According to HSE06, a 2D form of CdBr2 (bilayer, parallel stacking, Br above subsurface Br) has a calculated E_g^dir of 4.263 eV.

At the r²SCAN+rVV10 level, a 2D form of In2SeS (bilayer, parallel stacking, Se over S) shows a calculated E_g^dir of 1.784 eV.

At the PBE+D3(BJ) level, a 2D form of InS (two monolayers in the same orientation, sulfur above sulfur) shows a calculated E_g^dir of 1.626 eV.

According to HSE06@PBE, a 2D form of MoSe2 has a calculated E_g^dir of 2.061 eV.

At the r²SCAN+D3(BJ) level, a 2D form of InGaSe2 shows a calculated E_g^dir of 2.098 eV.

According to PBE, a 2D form of ZrS2 (180°-twisted bilayer with S directly above non-interfacial S) has a calculated E_g^dir of 1.628 eV.

According to HSE06, a 2D form of MoTe2 (double layer, 180° relative rotation, Te facing a hollow of the other layer) has a calculated E_g^dir of 1.589 eV.

At the PBEsol level, a sheet of WTe2 (two layers, turned 180°, Te over a hollow) shows a calculated E_g^dir of 1.098 eV.